{"compound": "non-crystalline In–Ga–Zn oxide with [In]:[Ga]:[Zn] = 5:1:6", "system": "Zn atom (bonded to 4 O; 2.75 Å from the defect) at an O vacancy holding two H (charge +2; as one H on metal and a hydroxyl; the missing O was bonded to 2 In and 1 Ga; nearest metals Ga at 1.8 Å, In at 2.3 Å, In at 2.4 Å, Zn at 3.4 Å and Zn at 3.7 Å)", "method": "LAK on r²SCAN geometries", "remark": "such values missed their lab check; a learned potential made the glass; the sign means little, as η is near 1", "⁶⁷Zn quadrupole coupling C_Q (eQV_zz/h) [MHz]": 18.5}
{"compound": "amorphous In-Ga-Zn oxide (In:Ga:Zn = 2:1:3)", "system": "Zn atom (bonded to 5 O; to 4 O without the defect; 3.76 Å from the defect) at an O vacancy (charge +2; the missing O was bonded to 2 In and 2 Zn; nearest metals Zn at 1.8 Å, In at 2.6 Å, Zn at 2.6 Å, In at 2.7 Å and In at 3.4 Å)", "method": "HSE06 on r²SCAN geometries", "remark": "such values missed their lab check; a learned potential made the glass; includes a lasting rearrangement of the glass", "⁶⁷Zn quadrupole coupling C_Q (eQV_zz/h) [MHz]": -13.6}
{"compound": "amorphous gallium zinc oxide with an atomic Ga:Zn ratio of 1:2", "system": "Zn atom (neighbours O at 1.89, 1.95 and 2.09 Å; H at 1.61 Å; nearest metal Zn at 2.89 Å; 1.61 Å from the defect) at interstitial H (charge -1; as H on metal; nearest metals Zn at 1.6 Å, Zn at 1.6 Å, Ga at 3.0 Å, Zn at 3.5 Å and Zn at 3.6 Å)", "method": "HSE06 on r²SCAN geometries", "remark": "such values missed their lab check; a learned potential made the glass; usually not the lowest form at this charge; includes a lasting rearrangement of the glass", "⁶⁷Zn quadrupole coupling C_Q (eQV_zz/h) [MHz]": 24.0, "asymmetry ηQ of the quadrupole coupling tensor": 0.52}
{"compound": "amorphous indium zinc oxide with an atomic In:Zn ratio of 2:1", "system": "Zn atom (bonded to 4 O; 3.87 Å from the defect) at an O vacancy holding two H (charge 0; as two H on metals; the missing O was bonded to 4 In; nearest metals In at 2.1 Å, In at 2.3 Å, In at 2.4 Å, In at 2.8 Å and Zn at 3.7 Å)", "method": "r²SCAN", "remark": "such values missed their lab check; a learned potential made the glass", "⁶⁷Zn quadrupole coupling C_Q (eQV_zz/h) [MHz]": 15.4, "asymmetry ηQ of the quadrupole coupling tensor": 0.63}